Computed values

[G₀W₀@r²SCAN, before the exciton] LiSi₃BO₈ (No. 1): calculated G0W0 band gap without excitonic effects = 9.58 eV
[G₀W₀@r²SCAN, before the exciton] scandium niobate (ScNbO₄) (No. 109): calculated G0W0 band gap without excitonic effects = 4.37 eV
[G₀W₀@r²SCAN, before the exciton] BaMoO₃F₂ (No. 2): calculated G0W0 band gap without excitonic effects = 6.88 eV
[G₀W₀@r²SCAN, before the exciton] SnNbO₃F (No. 14): calculated G0W0 band gap without excitonic effects = 3.67 eV
[G₀W₀@r²SCAN, before the exciton] ThNI (Pmmn): calculated G0W0 band gap without excitonic effects = 4.51 eV
[G₀W₀@r²SCAN, before the exciton] β-lithium phosphate (No. 31): calculated G0W0 band gap without excitonic effects = 9.90 eV
[G₀W₀@r²SCAN, before the exciton] Zn₂NI (No. 62): calculated G0W0 band gap without excitonic effects = 3.37 eV
[G₀W₀@r²SCAN, before the exciton] BaZrSe3 (Pnma): calculated G0W0 band gap without excitonic effects = 1.63 eV